Calculated properties

1. third transition state in the aqueous cleavage of the Zr-N bond of Zr(OH)3-NHZr(OH)3 (a cluster model of the oxidised surface of a nitride of Zr) by H2O2 (keeping its O-O bond), 3 further explicit waters, etchant at 1 mol/L, a path on which the metal first binds the new group; at this point: H transfer: ωB97M-V/SMD//B3LYP-D4 Zr-N Wiberg bond order (bond to the leaving group) 0.38, IAO atomic charge at the Zr centre 1.67 e, q_IAO(leaving N) -0.97 e